amorphous phase of InGaZnO₄ (270 K/ps quench), O atom (bonded to 1 In, 1 Ga and 1 Zn at 1.82 to 2.24 Å), quenched structure 7, no defects by HSE06 on r2SCAN geometries (remark: such values missed their lab check; a learned potential made the glass) -> electric quadrupole coupling constant C_Q of the O-17 nucleus 5.83 MHz
Si(100)-(2×1):H,OH (one OH and one H per dimer, every OH on the same side of the row) after substituting F for 2.5 OH per nm², reaction OH(surface) + HF(g) → F(surface) + H2O(g), surface unit cell of 1.18 nm² by r2SCAN+rVV10 (remark: this method missed its lab check on metals) -> mean reaction energy between zero coverage and this coverage -0.36 eV, interval-averaged reaction energy (coverage from 1.7/nm² to the current coverage) -0.35 eV
bare Ru(0001), reaction [C4H7O]* + Hf(MeCp)2Me(OMe) → Me* + [C4H7O]Hf(MeCp)2(OMe)* (Hf(MeCp)2Me(OMe) = methoxo(methyl)bis(methylcyclopentadienyl)hafnium) at a full inhibitor layer of butanal (bound by butanal → C4H7O* + ½ H2; 3.8 per nm²), 1.57 nm² cell, gas at 10 Pa by transition-state theory on optB88-vdW//r2SCAN+rVV10 (remark: not checked against measurements; a product has no bond to the surface, and might desorb; an unconfirmed saddle; the product can fall back, so it assumes a further step that takes 1 s; with estimated vibrations) -> log10 of net reaction events per site per second at 150 °C, disregarding competing reactions -9.6, log10 of net reaction events per site per second at 250 °C, disregarding competing reactions -8.6, log10 of net reaction events per site per second at 350 °C, disregarding competing reactions -7.9
ordered Hf₀.₅Zr₀.₅O₂ (Pc), As diffusing interstitially, an ordered alloy, path: the lowest for long-range travel along one line, charge -1 by DFT (r2SCAN) (remark: not checked against measurements) -> migration barrier 0.64 eV